{"compound": "Ir3Si", "space_group": "I4/mcm, No. 140", "system": "(101) facet", "method": "r²SCAN", "work function Φ [eV]": 5.09}
{"compound": "Ca2AuZn2P3", "space_group": "P63/mmc", "method": "r²SCAN", "calculated energy band gap [eV]": 0.00}
{"compound": "Pb2Sb2Te5", "space_group": "P-3m1", "system": "start: HSE06", "method": "G0W0@HSE06", "lowest direct HSE06+G0W0 bandgap [eV]": 0.56, "Eg^dir − Eg (HSE06+G0W0) [eV]": 0.00}
{"compound": "Ac2Ca3Si4", "space_group": "P21/c, No. 14", "method": "r²SCAN", "modulus of rigidity (G) [GPa]": 38, "modulus of elasticity [GPa]": 92}
{"compound": "beta-niobium subnitride", "method": "r²SCAN+rVV10, from the optical spectrum", "intraband plasma frequency [eV]": 3.92}
{"compound": "AlMoSi", "space_group": "P3212, No. 153", "system": "(2-1-11) facet", "method": "r²SCAN", "surface energy σ [J/m^2]": 2.15}
{"compound": "CdKAs", "space_group": "P4/nmm, No. 129", "method": "HSE06", "calculated smallest direct gap [eV]": 0.90}
{"compound": "SnGeO3", "space_group": "R-3", "method": "r²SCAN+rVV10", "crystal density [g/cm^3]": 5.44, "decomposition energy ΔEd (compound minus competing phases) [meV/atom]": 22, "crystal binding energy relative to isolated atoms [eV atom⁻¹]": 4.94}
{"compound": "V4O5F7", "space_group": "P1, No. 1", "method": "r²SCAN+U", "remark": "the magnetic order is undecided", "max. atomic moment [Bohr magnetons]": 0.77, "saturation magnetization [T]": 0.18, "energy of the lowest non-ferromagnetic order relative to the ferromagnetic state [meV per magnetic atom]": 0.0}
{"compound": "Y4N2S3", "space_group": "C2/m, No. 12", "method": "r²SCAN", "E_form [eV atom⁻¹]": -2.24}
{"compound": "NiCo7", "space_group": "Fm-3m, No. 225", "method": "r²SCAN+DMFT at 600 K with a fixed double counting", "sensitivity of the electrical resistivity to a factor-of-ten decrease in the assumed scattering rate [%]": 45, "paramagnetic DMFT electronic thermal conductivity at 600 K [W/mK]": 56.6}
{"compound": "Y6Cu11O24", "space_group": "P-1", "method": "r²SCAN+U", "remark": "without scattering by spins", "lattice thermal conductivity along the a axis at 300 K from the Boltzmann transport equation with r2SCAN+U [W/mK]": 12.34, "lattice contribution to the thermal conductivity along b at 300 K (Peierls–Boltzmann equation, r2SCAN with a Hubbard U correction) [W/mK]": 11.03, "c-axis lattice thermal conductivity at 300 K from the Boltzmann transport equation with r2SCAN+U [W/mK]": 11.62, "lattice thermal conductivity along the most conductive direction at 300 K (BTE, r2SCAN+U) [W/mK]": 13.46, "directionally averaged isotopically pure lattice thermal conductivity κ_lat at 300 K from the Boltzmann transport equation with r²SCAN+U [W/mK]": 11.71}
{"compound": "Al3Pt4Sc2", "space_group": "Cmce, No. 64", "method": "r²SCAN", "calculated energy band gap [eV]": 0.00}
{"compound": "FeBiO", "space_group": "P2/c, No. 13", "method": "r²SCAN+rVV10", "calculated energy band gap [eV]": 0.00}
{"compound": "HfZr5C5", "space_group": "C2/m", "method": "r²SCAN", "bulk modulus K [GPa]": 204}
{"compound": "Ba2Sc2O5", "space_group": "Pbam", "method": "DD-RSH-CAM with spin-orbit coupling", "calculated bandgap difference (lowest direct − fundamental, DD-RSH-CAM) [eV]": 0.14}